Simulation summary

* cubic AuBiAs(001) slab (space group P213), 6.6 Å film: r²SCAN+rVV10 IP 4.75 eV
* tin sesquisulfide (Sn2S3), 2D sheet: MS0 IP 5.87 eV